Q: What does SOGGA give for FeCo2Pt5 (Cmmm)?
A: The calculated band gap is 0.00 eV.

Q: What does TASK give for SiBi4Se7 (P-3m1) (-4.5% biaxial strain in the (0001) plane, other dimensions held)?
A: The calculated band gap is 0.63 eV.

Q: What does HSE06+D3 give for As2S2Se (R-3m) (+0.75% biaxial strain parallel to (0001))?
A: The calculated band gap is 1.20 eV.
In the lab, unstrained As2S2Se (amorphous) shows an optical gap of 1.79 eV (298 K, photon energy where absorption coefficient is about 8 cm-1, optical transmission).

Q: What does PBEsol give for PbSi7C3Ge5 (R3m)?
A: The calculated band gap is 0.00 eV.